Computed values

r²SCAN-D4/SMD//B3LYP-D4 run on Si(CH3)(OH)2–NHSiH3 + H2O (aqueous Si–N cleavage, SiCN cluster model), microsolvated by 3 additional waters, in pure water, associative channel (remark: this method missed its lab check; ωB97M-V's Si-N barriers are far below those from measured etch rates) finished: Gibbs energy barrier at 25 °C (largest rise from the reactants or any minimum reached first) = 83.7 kJ/mol, log10 of the Eyring rate per bond in s⁻¹ (25 °C, in pure water) = -1.9
PBEsol on r²SCAN+rVV10 geometries run on freestanding (111)-oriented film of R3-phase HfO2 (5 cation layers thick), indexed on a 5.1 × 5.1 × 5.1 Å cell, 1×2 cell, with 1 × (O²⁻ added on the positive face and O²⁻ taken off on the negative face) per 88 Å² cell, faces named by its polarization as cut (remark: not checked against measurements; the film left that phase as it relaxed, and what it became depends on the search) finished: excess energy per surface area (mean of both faces, relative to the crystal) = 0.864 J/m², energy relative to the bulk monoclinic (P21/c) phase = 430.0 meV per cation, vacuum level at the polarization's positive face minus that at its negative face = 0.01 eV
r²SCAN + Landauer transport run on interstitial C at the (110) twin boundary in MnP-type NiSi, 1.47 solute atoms per nm² (remark: this method missed its lab check on pure metals' clean boundaries) finished: specific resistance added to the clean boundary's = 0.46 fΩ m², specific resistance = 1.63 fΩ m², mean electron reflection probability = 49.6 %, Landauer conductance per area = 0.3052 ×10¹⁵ S/m²
r²SCAN+rVV10 run on isolated Y atom on unsupported graphene with a divacancy whose rim has 4 C sites occupied by N (remark: this method missed its lab check) finished: binding energy (at its deepest site, against the free atom, positive if bound) = 8.57 eV, energy relative to the free atom (at the transition state for passing through) = -6.14 eV, energy relative to bulk Y (at its deepest site) = -4.24 eV, energy relative to bulk Y (at the transition state for passing through) = -1.81 eV, energy relative to an adatom on the pristine sheet (at its deepest site) = -6.83 eV, energy relative to an adatom on the pristine sheet (at the transition state for passing through) = -4.39 eV
HSE06 run on Si(001)–SiO2 interface, O atom (bonded to 1 P at 1.61 Å and 1 Si at 1.62 Å with an angle of 143°; bonded to the added P; 4.2 Å into the amorphous SiO2 from the interface) at a Si dangling bond (backed by three O) with P in place of the Si (charge 0; 3.1 Å into the amorphous SiO2 from the interface) in a stack (remark: one small model of the interface) finished: intrinsic-atomic-orbital (IAO) charge of O (ground state) = -0.88 e
r²SCAN run on amorphous InGaZnO4 (cooled at 270 K/ps), O atom (bonded to 1 In, 2 Ga and 1 Zn; 3.71 Å from the defect) at interstitial H (charge -1; as H on metal; nearest metals Ga at 1.7 Å, In at 2.0 Å, In at 2.7 Å, Ga at 3.1 Å and Ga at 3.1 Å) (remark: such values missed their lab check; a learned potential made the glass; usually not the lowest form at this charge) finished: quadrupole coupling C_Q of ¹⁷O = -2.59 MHz, field-gradient asymmetry η = 0.60
ωB97M-V//ωB97X-D3(BJ) (ωB97X-V for some structures) run on product-side complex on the gas-phase ligand-exchange pathway from MoOF4 + AlI3 to MoOF3I + AlFI2, in the singlet electronic state (remark: not checked against measurements) finished: enthalpy at 298 K relative to the separated reactants = -129.6 kJ/mol
DD-RSH-CAM run on HfZrO4 (P-1), Ta on Hf's site, an ordered alloy (remark: this method missed its lab check on levels) finished: emission width at 300 K (hole capture at charge 0) = 0.68 eV